DFT results

* CdHgZn$_3$Te$_5$ (space group Imm2): PET-OMAD-S (machine-learned potential) bulk modulus K 45 GPa
* LuNbO$_4$ (space group P2/c): MACE-MPA-0+D3(BJ) (machine-learned potential) ΔE$_f$ -3.35 eV atom⁻¹
* ZrHfO4 (space group I41/a): DFT-PBEsol G$_H$ 77.30 GPa, Hill-averaged Young's modulus 205.1 GPa, c$_{11}$ 485.5 GPa, c$_{12}$ 129.8 GPa, c$_{13}$ 67.87 GPa, c$_{33}$ 322.9 GPa
* Hf$_5$Pt$_3$ (space group P$\bar{4}$m2): BLYP density of electronic states g(E) within roughly 0.2 eV on either side of the Fermi level 0.721 states/eV per atom
* MgScHf (space group I4mm): DFT (r2SCAN) density of electronic states g(E) within roughly 0.2 eV on either side of the Fermi level 0.652 states/eV per atom, average electron speed at the Fermi level 3.197 10⁵ m/s, intraband plasma frequency ω$_p$ (isotropic average) 2.894 eV, basal-plane Drude plasma energy ħω_p 3.322 eV, bare c-axis plasma frequency ω$_p$,c 1.749 eV, orientationally averaged ρλ figure of merit 23.28 10⁻¹⁶ Ω m²
* NaLaHfSnO$_6$ (space group R3): DFT-PBEsol Debye temperature derived from elastic moduli 432.9 K
* Mg$_2$LaZn$_2$ (space group I4/mmm), -2% biaxial strain parallel to (110): DFT-PBEsol lowest q = 0 optical phonon frequency ν$_{opt}$ (minus sign if imaginary) 93.72 1/cm
* Sn$_2$AsI (space group R$\bar{3}$m): DFT (r2SCAN) ΔE$_f$ -0.21 eV atom⁻¹
* SnSi$_8$C (space group R3m): rev-vdW-DF2 density of electronic states g(E) within roughly 0.2 eV on either side of the Fermi level 0.097 states/eV per atom
* MnAu5 (space group P-62m): TM mean atomic volume 16.7 Å^3/atom
* ScAlN$_2$ (space group Pmc2$_1$): DFT-PBEsol mean atomic volume 11.6 Å^3/atom
* In$_3$Al$_2$N$_4$Sb (space group Imm2): DFT (r2SCAN) ΔE$_f$ -0.36 eV atom⁻¹